According to r2SCAN meta-GGA, TlBa2RuO6 (space group Fm-3m) has a density of 7.74 g/cm³ and a cohesive energy of 4.84 eV/atom.
At the r2SCAN+U level, FeCu3Na4O8 (space group R-3m, rhombohedral) shows a density of 4.75 g/cm³ and an energy above competing phases of 35 meV/atom.
At the r2SCAN+rVV10 level, Ca2In2SeS4 (space group P-3m1) shows a density of 3.73 g/cm³, an energy above competing phases of 59 meV/atom and a cohesive energy of 4.20 eV/atom.
According to r2SCAN meta-GGA, Ag4Zn3 (space group I4/mmm) has a density of 9.44 g/cm³, an energy above competing phases of 16 meV/atom and a states at Fermi level of 0.25 per eV per atom.
According to r2SCAN+U, ZnMnSnO4 (space group P4122) has a density of 5.93 g/cm³ and an energy above competing phases of -2 meV/atom.
At the r2SCAN meta-GGA level, HfRhSr2O6 (space group P21/c, monoclinic) shows a density of 7.16 g/cm³, an energy above competing phases of 0 meV/atom and a cohesive energy of 6.00 eV/atom.
At the r2SCAN meta-GGA level, TaYB4 (space group Pbam, orthorhombic) shows a density of 7.92 g/cm³, an energy above competing phases of 96 meV/atom, a cohesive energy of 6.81 eV/atom and a states at Fermi level of 0.13 per eV per atom.
According to r2SCAN meta-GGA, SnZn2Pt5 (space group I4/mmm, tetragonal) has a density of 16.64 g/cm³, an energy above competing phases of 56 meV/atom, a cohesive energy of 4.78 eV/atom and a states at Fermi level of 0.45 per eV per atom.
At the r2SCAN meta-GGA level, Na4Si23 (space group Pm-3n) shows a density of 2.31 g/cm³, an energy above competing phases of 28 meV/atom, a cohesive energy of 4.13 eV/atom and a states at Fermi level of 0.29 per eV per atom. When Na4Si23 (Pm-3n) is measured, the density is 2.316 g/cm³ (type I clathrate, powder, X-ray density from lattice constant, X-ray diffraction).
According to r2SCAN meta-GGA, Ga2Fe6B (space group Fm-3m, cubic) has a density of 7.60 g/cm³, an energy above competing phases of 146 meV/atom, a cohesive energy of 4.44 eV/atom and a states at Fermi level of 0.80 per eV per atom.
At the r2SCAN meta-GGA level, Al3W2Ge (space group P1, triclinic) shows a density of 9.61 g/cm³, an energy above competing phases of 48 meV/atom, a cohesive energy of 5.19 eV/atom and a states at Fermi level of 0.23 per eV per atom.
According to r2SCAN meta-GGA, BiMg3Sb (space group P3m1, trigonal) has a density of 4.96 g/cm³, an energy above competing phases of 16 meV/atom and a cohesive energy of 2.40 eV/atom.